At the PBE0@PBE level, NaSbF6 (space group Fm-3m) (+1.6% strain applied along the [110] axis) shows a theoretical band gap of 8.21 eV. In the lab, unstrained ZrO2 (tetragonal, P42/nmc) shows a band gap of 5.8 eV. According to GW (G0W0 from LDA), ZrO2 (space group P42/nmc) (+1.6% uniaxial strain along [100]) has a theoretical band gap of 5.69 eV. According to DFT (PBEsol), ordered In0.5Ga1.5BiN3 (space group P31m) (using the Y2InGa3N6 cell parameters) has a theoretical band gap of 0.00 eV. At the r2SCAN meta-GGA level, FeCo2 (space group P-6m2) shows a theoretical band gap of 0.00 eV. According to DFT (PBE), CuSn3 (space group Pm-3m) has a theoretical band gap of 0.00 eV. According to HSE06@PBE, ordered Ga0.5Al0.5Sb (space group R3m) ((0001)-plane biaxial strain: -3%, cell clamped out of plane) has a theoretical band gap of 1.09 eV. According to GW (G0W0 from PBEsol), WCrS2Se2 (space group P3m1) (+2.25% [11-20]/[0001] shear strain) has a theoretical band gap of 0.76 eV. At the HSE06@PBE level, GeF2 (space group P212121) (-0.5% biaxial strain in the (100) plane) shows a theoretical band gap of 5.17 eV. At the DFT (PBE) level, Pd2Pt2SeSTe2 (space group P3m1) shows a theoretical band gap of 0.00 eV. According to r²SCAN+rVV10, Pb2HfTiO6 (space group Fm-3m) has a theoretical band gap of 2.83 eV. According to HSE06@PBE, KNaMgF4 (space group I4mm) ((001)-plane biaxial strain: -3.6%, cell clamped out of plane) has a theoretical band gap of 8.77 eV. At the DFT (PBEsol) level, RbNb2O5 (space group Cmmm) (biaxial ε∥ = -0.75%, (001) plane) shows a theoretical band gap of 0.00 eV. At the DFT (PBE) level, BaPbSr2Hf4O12 (space group I4/mmm) ((001)-plane biaxial strain: +1%, cell clamped out of plane) shows a theoretical band gap of 3.43 eV. According to HSE06@PBE, SrI2 (space group Fm-3m) (biaxial ε∥ = -1.5%, (001) plane) has a theoretical band gap of 3.93 eV. According to DFT-LDA, NbSn2S6 (space group P-3m1) has a theoretical band gap of 0.00 eV. At the HSE06@PBE level, Al2PAs (space group P-4m2) shows a theoretical band gap of 2.13 eV.